CoNi5Si3 (space group I-4m2) (on the lattice of CoPt5Si3) was studied in HSE06, where its calculated band gap equals 0.00 eV.
FeV$_2$InN (space group P4/mmm) (cell parameters taken from FeCo$_2$InN) was studied in PBEsol, where its S-wave velocity of the polycrystalline material equals 3.894 km s⁻¹ and its Θ$_D$ (elastic) equals 584.0 K.